First-principles data

- gas-phase reaction Se(OEt)2 → Se(OH)(OEt) + C2H4: transition-state theory on ωB97M(2)//PBE0-D3(BJ) (remark: not checked against measurements) base-10 logarithm of the high-pressure limiting rate constant (in s⁻¹) at 200 °C -13.9, base-10 logarithm of the high-pressure limiting rate constant (in s⁻¹) at 300 °C -9.0, base-10 logarithm of the high-pressure limiting rate constant (in s⁻¹) at 400 °C -5.5
- an O vacancy in amorphous InGaZnO4 (cooled at 3 K/ps): DFT-HSE06 (remark: a learned potential made the glass; not checked against measurements) std. dev. over samples of the long-range hopping barrier from the deepest site, charge +2 0.25 eV
- bare C54-TiSi2(001), inhibitor layer of 3-hexyne (bound by hexyne → C6H9* + H*), 1.57 nm² cell, 0.6 molecules per nm²: r2SCAN+rVV10 (remark: the slab has a lower form) average carbon–titanium distance for the bonds that attach the adsorbate to the surface 2.38 Å, average carbon–silicon distance for the bonds that attach the adsorbate to the surface 1.88 Å, mean Bader charge of the largest adsorbed fragment of a molecule -2.04 e, change in surface dipole moment per simulation cell from the uninhibited surface (positive when its positive end faces outward) 0.22 e Å
- wurtzite AlN(0001) film sandwiched between two Ir(111) electrodes under short-circuit boundary conditions, tFE = 8 cation layers, Ir (FCC) strained to match the FE, single domain, abrupt metal/FE interfaces: TASK on r2SCAN+rVV10 geometries (remark: the same calculation in r2SCAN+rVV10 missed its lab check; includes any change in the interface's bonding) Φn(P away from electrode) − Φn(P toward electrode) -0.21 eV
- Si–O bond-breaking reaction in the etching of SiO2 by aqueous OH⁻ with N(CH3)4⁺, modeled by the Si(OH)2F-OSiH3 cluster, associative mechanism, 3 additional explicit waters, preformed etchant complex at 1 mol/L: LC-ωPBE-D3(BJ)/SMD//B3LYP-D4 (remark: this method missed its lab check; the change with temperature is unreliable) log10 of the pseudo-first-order Eyring rate constant per bond in s⁻¹ at 80 °C and 1 mol/L preassociated etchant 4.7
- BN (F-43m), Sb_{B}, defect charge of +2: PBEsol (partly with r2SCAN force constants) + T-matrix (remark: not checked against measurements; the defect's scattering is probably a little low; a weak resonance can come from the cell's size; from a small supercell, whose images affect the defect strongly) ν_res for phonon scattering 5.4 THz
- α-Al2O3, Co_{Al}, lowest-energy structure taken separately for each charge: DFT-HSE06 (remark: not checked against measurements) relaxation volume of the defect with charge -1, electron chemical potential at the VBM 5.8 Å3, trace of the relaxation volume tensor for q = -1, EF at the CBM -2.4 Å3
- (104)[010] symmetric tilt grain boundary in WSi2 with the C11b structure: DFT-PBEsol (remark: not checked against measurements; the cut leaves faces that lie above the crystal's plain ones) W_sep 4.06 J/m^2
- amorphous Si36F8O68 representing fluorosilicate glass (SiOF) with 7 at.% F, one Ne atom, at rest in the lowest-energy site of one cell, centered 3.03 Å from the nearest atom of the pristine glass, shortest contact Ne–F 3.03 Å: r2SCAN+rVV10 (remark: the glass is a bond-switching model) harmonic wavenumber ν̃ of the highest-frequency guest mode in a rigid glass matrix 70 cm-1, 2nd highest harmonic frequency of the guest (host atoms fixed) 50 cm-1, harmonic vibrational frequency of the guest's 3rd highest mode with the glass atoms frozen 30 cm-1
- interstitial Mo in amorphous Zn2SiO4, net charge 0, mean of per-cell minimum-energy sites: DFT-r2SCAN (remark: a learned potential made the glass; charge or spin leaves the guest in some cells; an electronic state is unsure) QB(Mo) 1.84 e, M_tot 3 μB
- adsorbate-free TiN(100), ordered monolayer of the thiol C18H38S (R-SH → RS* + ½ H2, R = octadecyl), 3.2 × 10¹⁴ molecules/cm², 2 per cell: optB88-vdW on rev-vdW-DF2 geometries (remark: not checked against measurements) grafting energy per molecule from the vapour onto the ungrafted surface (favourable when negative) -3.33 eV
- gaseous Mg(thd), name: (2,2,6,6-tetramethyl-3,5-heptanedionato)magnesium: B2GP-PLYP-D3(BJ)//ωB97X-D3(BJ) (remark: not checked against measurements) ionization energy without geometry relaxation 6.19 eV, adiabatic ionization energy 5.87 eV, electron affinity (vertical) 0.39 eV, adiabatic electron affinity EA_ad 0.55 eV, VDE (anion) 0.75 eV
- the aqueous half-reaction [Cu(C7H5O2)(H2O)5]⁺ + e⁻ ⇌ [Cu(C7H5O2)(H2O)2] + 3 H2O, ligand, in any protonation state: benzoate: ωB97M-V/C-PCM//B3LYP-D4 with no outer waters and a literature proton hydration energy (remark: the same calculation in ωB97M-V/SMD missed its lab check) standard-state reduction potential referenced to SHE 0.60 V
- Li + As system (two neutral atoms in free space), spin treatment: unrestricted, state: lowest found: scalar-relativistic r2SCAN ⟨S²⟩(R = 0.35 Å) 0.00, ⟨S²⟩(R = 0.4 Å) 0.00, ⟨S²⟩(R = 0.45 Å) 0.00, ⟨S²⟩(R = 0.5 Å) 0.00, ⟨S²⟩(R = 0.6 Å) 0.00, ⟨S²⟩(R = 0.7 Å) 0.00
- one Mg atom on defect-free freestanding single-layer GaSe: rev-vdW-DF2 on r2SCAN+rVV10 geometries (remark: the same calculation in r2SCAN+rVV10 missed its lab check) binding energy at the global-minimum site with respect to the free atom, positive if bound 0.28 eV, transition-state energy for penetration relative to the free atom 1.51 eV
- amorphous In-Ga-Zn oxide (In:Ga:Zn = 2:1:1), O atom (bonded to 1 In, 1 Ga and 1 Zn; 3.26 Å from the defect) at interstitial H (charge +1; as a hydroxyl; nearest metals Ga at 2.5 Å, In at 2.7 Å, In at 3.0 Å, In at 3.3 Å and Zn at 3.5 Å): HSE06 on r2SCAN geometries (remark: such values missed their lab check; a learned potential made the glass) ¹⁷O NMR quadrupolar coupling parameter C_Q 5.03 MHz
- an isolated pair of neutral Ar and Sr atoms, lowest electronic state found, relative to the separate atoms: scalar-relativistic LDA (remark: not checked against measurements) interaction energy ΔE_int at 1.2 Å 66.54 eV, interaction energy ΔE_int at 1.3 Å 47.02 eV, interaction energy ΔE_int at 1.4 Å 33.26 eV, interaction energy ΔE_int at 1.5 Å 23.63 eV, interaction energy ΔE_int at 1.6 Å 16.76 eV, interaction energy ΔE_int at 1.8 Å 8.294 eV
- layered hexagonal (held flat) GaN with Sc on 50% of the cation sites, stress-free, one quasi-random Ga24Sc24N48 cell: DFT (LDA) (remark: not checked against measurements) energy difference from the wurtzite phase, E − E_wurtzite 57.6 meV per formula unit
- TaAl3 (I4/mmm), D022 structure, in shear on (010) along [100], other stresses relaxed: DFT-r2SCAN stored elastic energy under 1.4% shear deformation 1.4 meV atom⁻¹, stored elastic energy under 3.5% shear deformation 8.8 meV atom⁻¹, stored elastic energy under 7% shear deformation 34.8 meV atom⁻¹, stored elastic energy under 10.5% shear deformation 76.9 meV atom⁻¹, stored elastic energy under 14% shear deformation 133.2 meV atom⁻¹, stored elastic energy under 17.5% shear deformation 201.4 meV atom⁻¹
- O/Ru(10-10) with 2.2 O atoms nm⁻² adsorbed on the originally clean surface, reaction 1/2 O2(g) → O(surface), 0.92 nm² slab cell: RPBE//r2SCAN+rVV10 (remark: r2SCAN+rVV10 missed its lab check; r2SCAN+rVV10's magnetism here may be an artefact) integral reaction energy at this coverage, averaged from zero coverage -2.41 eV, mean energy of reaction for raising the coverage from 1.1 per nm² to this value -2.44 eV
- aqueous-phase reaction of SiH3-OH with HF and H3O⁺ that breaks the Si–O bond, associative mechanism, 3 additional explicit waters, preformed etchant complex at 1 mol/L: ωB97M-V/C-PCM//B3LYP-D4 (remark: this method missed its lab check; the change with temperature is unreliable) log10 of the pseudo-first-order Eyring rate constant per bond in s⁻¹ at 80 °C and 1 mol/L preassociated etchant 4.6
- elementary step CH3CHCHC(CH3)O* + * → CH3CCHC(CH3)O* + H* on CoSi2(111) with Si termination: harmonic transition-state theory on RPBE//rev-vdW-DF2 log10 of the forward rate constant in s⁻¹ at 200 °C 8.8, log10 of the forward rate constant in s⁻¹ at 300 °C 9.6, log10 of the forward rate constant in s⁻¹ at 400 °C 10.2, log10 of the site-normalized backward rate constant in s⁻¹ at unit coverages, 300 °C 10.2, log10 of the reactive sticking probability at 300 °C -8.2
- dissociative electron attachment to gas-phase CrO2 yielding O⁻ and CrO: B2GP-PLYP-D3(BJ)//ωB97X-D3(BJ) (remark: not checked against measurements; the double hybrid and the other functionals disagree; spin-contaminated) thermochemical reaction threshold ΔE(0 K) 4.67 eV
- vapor-phase ligand metathesis of Si(CH3)4 with AlCl3 giving SiCl(CH3)3 and Al(CH3)Cl2: CCSD(T)//ωB97X-D3(BJ) (remark: not checked against measurements) enthalpy of activation at 298 K (singlet pathway, from separated reactants) 118.2 kJ/mol
- the reaction Cu(Me-amd)* → Cu* + Me-amd* on Al-terminated θ-CuAl2(001), Me-amd: N,N'-dimethylacetamidinate: harmonic transition-state theory on RPBE//rev-vdW-DF2 (remark: the surface itself rearranges; no saddle, as the path falls straight to the products) log10 of the site-normalized backward rate constant in s⁻¹ at unit coverages, 300 °C 5.9
- 5-atom Cu cluster on the Ta(110) surface, adsorption only, no surface reaction: RPBE (remark: the same calculation in r2SCAN+rVV10 missed its lab check) energy of the heaped or upright form less the flat-lying form 0.91 eV
- an intermediate of the gas-phase ligand exchange NbBr5 + AlCl3 → NbBr4Cl + AlBrCl2, singlet, with both the old and the new bonds: r2SCAN-D4//ωB97X-D3(BJ) (remark: not checked against measurements) ΔH(298 K) relative to separated reactants -86.6 kJ/mol
- H loss from cyclo[CCH(O)CH2CH2CCHCHCH]* to the surface, giving cyclo[C(O)CCHCHCHCCH2CH2]* + H*, on Rh(211): harmonic transition-state theory on rev-vdW-DF2 (remark: this method missed its lab check on barriers) log10 of the forward rate constant in s⁻¹ at 200 °C 9.2, log10 of the forward rate constant in s⁻¹ at 300 °C 10.0, log10 of the forward rate constant in s⁻¹ at 400 °C 10.6, log10 of the site-normalized backward rate constant in s⁻¹ at unit coverages, 300 °C 6.1
- TaN (P-6m2), F bound to the Ta vacancy, F neighboring 2 Ta and 4 N, vacancy creation included, reference states: F2(g) for added F, elemental tantalum for removed Ta: r2SCAN+rVV10 on rescaled r2SCAN geometries (remark: not checked against measurements) solution energy E_sol excluding zero-point energy 1.18 eV, E_sol incl. r2SCAN ZPE 1.24 eV
- monoclinic HfO2 (P21/c), W_{Hf}, total spin moment of 2 μB in the -2 charge state and 1 μB in the -3 charge state, with a metastable structure in the -2 charge state: HISS (remark: one charge is never the lowest (negative U); the same atoms are lower as another defect; such values missed their lab check) vertical photoionization energy for electron emission from charge state -3 1.96 eV
- diamond cubic Si, (H_{i} + Pt_{Si}) complex, charge 0, spin 1/2, about Cs symmetry, nucleus: Si with 3 Si at 2.33 to 2.38 Å, 1 H at 2.35 Å and 1 Pt at 2.37 Å, 2.37 Å from the atom with the most spin, mean of 2 alike: r2SCAN on HSE06 geometries Voronoi atomic spin population ρ 0.151 electrons
- gas-phase reaction AsH2(NEtMe) → AsH + HNEtMe: transition-state theory on ωB97M-V//PBE0-D3(BJ) (remark: not checked against measurements; the products need a change of spin) base-10 logarithm of the high-pressure limiting rate constant (in s⁻¹) at 200 °C -6.5, base-10 logarithm of the high-pressure limiting rate constant (in s⁻¹) at 300 °C -3.0, base-10 logarithm of the high-pressure limiting rate constant (in s⁻¹) at 400 °C -0.6